First-principles data

Crystal & Space group & Case & Method & Remark & Result \\
\hline
ordered PbZr0.5Ti0.5O3 & R3m & H interstitial (H_i), μ_i = μ_i(pure element) for every species & rev-vdW-DF2 with HSE06 band edges & a lower state may be missing; not checked against measurements & defect formation energy E^f for a mid-gap Fermi level 0.09 eV; most stable charge state with the Fermi level at midgap 1 e \\
InAs (indium monoarsenide) & - & Mg atom occupying an In lattice site (Mg_In), μ_i = μ_i(pure element) for every species & rev-vdW-DF2 with HSE06 band edges & not checked against measurements & defect formation energy E^f for a mid-gap Fermi level -0.12 eV; most stable charge state with the Fermi level at midgap -1 e \\
HfSiO4 & I41/amd & F on O's site, with the pure elements as reservoirs & rev-vdW-DF2 with HSE06 band edges & not checked against measurements & defect formation energy E^f for a mid-gap Fermi level 0.61 eV; most stable charge state with the Fermi level at midgap 1 e \\
tetragonal tin(II) oxide & - & As interstitial (As_i), μ_i = μ_i(pure element) for every species & HSE & an unsure finite-size correction; a lower state may be missing; not checked against measurements & defect formation energy E^f for a mid-gap Fermi level 2.96 eV; most stable charge state with the Fermi level at midgap -1 e; defect formation energy ΔH_D,q (q = -1, E_F = E_V) 3.13 eV \\
corundum-type gallium sesquioxide & - & P atom occupying a Ga lattice site (P_Ga), μ_i = μ_i(pure element) for every species & rev-vdW-DF2 with HSE06 band edges & not checked against measurements & defect formation energy E^f for a mid-gap Fermi level -0.39 eV; most stable charge state with the Fermi level at midgap 2 e \\
h-boron nitride & P6_3/mmc & Pt atom occupying a B lattice site (Pt_B), μ_i = μ_i(pure element) for every species & HSE & a hybrid suits this metal reservoir poorly; not checked against measurements & defect formation energy E^f for a mid-gap Fermi level 9.18 eV; most stable charge state with the Fermi level at midgap 0.00 e; defect formation energy ΔH_D,q (q = +1, E_F = E_V) 7.41 eV; defect formation energy ΔH_D,q (q = 0, E_F = E_V) 9.18 eV; defect formation energy ΔH_D,q (q = -1, E_F = E_V) 12.29 eV; defect formation energy ΔH_D,q (q = -2, E_F = E_V) 16.63 eV \\
rutile titanium(IV) oxide & - & Cl atom occupying an O lattice site (Cl_O), μ_i = μ_i(pure element) for every species & rev-vdW-DF2 with HSE06 band edges & not converged with the cell's size; not checked against measurements & defect formation energy E^f for a mid-gap Fermi level 2.43 eV; most stable charge state with the Fermi level at midgap 1 e \\
monoclinic zirconium(IV) oxide & - & B interstitial (B_i), μ_i = μ_i(pure element) for every species & rev-vdW-DF2 with HSE06 band edges & a lower state may be missing; not checked against measurements & defect formation energy E^f for a mid-gap Fermi level -0.28 eV; most stable charge state with the Fermi level at midgap 3 e \\
HfZrO4 & Cmmm & Bi on Zr's site, with the pure elements as reservoirs & r²SCAN with HSE06 band edges & not checked against measurements & defect formation energy E^f for a mid-gap Fermi level 7.95 eV; most stable charge state with the Fermi level at midgap -1 e \\
rutile tin(IV) oxide & - & W atom occupying a Sn lattice site (W_Sn), μ_i = μ_i(pure element) for every species & HSE & a hybrid suits this metal reservoir poorly; not checked against measurements & defect formation energy E^f for a mid-gap Fermi level -2.61 eV; most stable charge state with the Fermi level at midgap 2 e; defect formation energy ΔH_D,q (q = +2, E_F = E_V) -5.47 eV; defect formation energy ΔH_D,q (q = +1, E_F = E_V) -3.51 eV \\
2H-molybdenum(IV) selenide & - & B atom occupying a Mo lattice site (B_Mo), μ_i = μ_i(pure element) for every species & rev-vdW-DF2 with HSE06 band edges & a lower state may be missing; not checked against measurements & defect formation energy E^f for a mid-gap Fermi level 4.66 eV; most stable charge state with the Fermi level at midgap -1 e \\
tetragonal perovskite barium metatitanate & - & Co atom occupying a Ti lattice site (Co_Ti), μ_i = μ_i(pure element) for every species & HSE & the perfect host is probably unstable at 0 K; a hybrid suits this metal reservoir poorly; not checked against measurements & defect formation energy E^f for a mid-gap Fermi level 6.11 eV; most stable charge state with the Fermi level at midgap -2 e; defect formation energy ΔH_D,q (q = +3, E_F = E_V) 6.21 eV; defect formation energy ΔH_D,q (q = -1, E_F = E_V) 8.23 eV; defect formation energy ΔH_D,q (q = -2, E_F = E_V) 9.48 eV; defect formation energy ΔH_D,q (q = -3, E_F = E_V) 12.75 eV \\